Simulation summary

Ta4AlC3 MAX phase, point defect Pd_{Ta} (6-fold site), dopant: Pd, 12.5% by DFT (LDA) => density of states within about 0.4 eV of the Fermi level 0.282 states/eV per atom
LaRu2P2 (101) surface in I4/mmm, no. 139, thickness t = 3.8 Å by vdW-DF-cx => density of states within about 0.2 eV of the Fermi level 1.013 states/eV per atom
RuRh3 (100) surface in I4/mmm, no. 139, thickness t = 3.8 Å by DFT-r2SCAN => mean distance to the nearest neighbour 2.533 Å, distance between the film's outermost nuclei 2.152 Å, shortest distance between two atoms 2.507 Å
LaLuO3 in C2/m by MACE-MPA-0 (machine-learned potential) => shear modulus (Hill average) 34.26 GPa, Young's modulus (Hill average) 93.77 GPa, highest zone-centre vibration of the computed cell 532.4 cm⁻¹, Poisson's ratio (Hill average) 0.368, longitudinal speed of sound in a polycrystal 4.501 km/s, transverse speed of sound in a polycrystal 2.054 km/s
In2Se in P63/mmc, neutral Se vacancy, 24-atom cell by DFT-PBEsol => density of states within about 0.4 eV of the Fermi level 0.370 states/eV per atom
La4AgIn (110) surface in P4/mmm, no. 123, thickness t = 11.1 Å by DFT-r2SCAN => surface energy 0.71 J/m2
Tl2CuAsO4 in P21, no. 4, point defect V_{Tl}^0 (4-fold site), 32-atom simulation cell, with respect to the elemental phases by AM05 (remark: doubtful: it includes the strain energy of another functional's geometry) => defect formation energy 1.68 eV
MoCu3Se4 in P-43m, no. 215, point defect V_{Se}^0, 32-atom simulation cell, with respect to the elemental phases by r²SCAN+D3(BJ) => defect formation energy 3.03 eV
BaTiO3 in Amm2 by DD-RSH-CAM => calculated widest gap near the Fermi level 4.695 eV, calculated gap between filled and empty levels 4.695 eV; vs experiment: BaTiO3 (tetragonal perovskite): band gap = 3.2 eV (approximate value)
Sr2Ni2Sn2N (010) surface in C2/m, no. 12, thickness t = 10.4 Å by SevenNet-l3i5 (machine-learned potential) => surface energy 0.76 J/m2
SiSnBi in Cm, no. 8 by DFT (LDA) => volume 24.3 Å³/atom
AgGaS2 in Pmn21, (010) surface, 15.8 Å film by DFT-HSE06 => calculated band gap 0.98 eV; vs experiment: bulk AgGaS2 (I-42d): band gap = 2.73 eV (direct)
RhCu2Al3 in P-3m1, (11-20) surface, 4.2 Å film by DFT-r2SCAN => work function 4.81 eV
L12 Ni3Fe in Pm-3m, Zn substituting for Fe, 1 in 8 by SevenNet-0 (machine-learned potential) => substitution energy -0.35 eV
cubic strontium stannate by rigid-ion Morse (force field) => longitudinal speed of sound in a polycrystal 6.671 km/s, transverse speed of sound in a polycrystal 3.849 km/s, elastic Debye temperature 534.9 K
BaGaAlTe4, (100) thin film, thickness ≈ 8 Å, indices referred to the ordered cell, Se substituted for the outermost Te by DFT-HSE06 => electron affinity 3.14 eV
ordered MgAs1.75P0.25 in P1, no. 1 by DFT-r2SCAN => density 3.425 g/cm³, mean distance to the nearest neighbour 2.441 Å, lattice constant a 5.556 Å, lattice constant b 5.580 Å, lattice constant c 10.21 Å, mean distance from P to its 2 nearest neighbours 2.319 Å
CaRh3Sn2 in P6mm, no. 183, point defect V_{Rh}^0, cell size N_atoms = 36 by DFT-r2SCAN => mean outward shift of the defect site's first shell of neighbours -0.024 Å, largest shift of a host atom 0.157 Å
Sc4ZrN5 (010) surface in Immm, no. 71, thickness t = 8.9 Å by DFT-HSE06 (remark: doubtful) => work function 2.17 eV
SrLa4Te5 in I4/mmm, no. 139 by DFT-r2SCAN => volume 34.7 Å³/atom
molybdenum ditelluride in P-6m2, no. 187, atomically thin sheet, 4-layer slab by rVV10 => mean electron mass 0.58 m_e
Nb4Rh in R-3m, no. 166, point defect V_{Nb}^0 (next to 5 Nb and 3 Rh), cell size N_atoms = 35 by DFT-HSE06 => density of states within about 0.4 eV of the Fermi level 0.668 states/eV per atom
RuPt4 in I4/m by DFT-HSE06 => density of states within about 0.4 eV of the Fermi level 0.904 states/eV per atom
spinel MgSc2Se4 in Fd-3m, neutral Sc vacancy, 28-atom cell, from the pure elements by MACE-MPA-0 (machine-learned potential) (remark: doubtful: the cell, or its vacuum, may be too small for this result) => defect formation energy 5.96 eV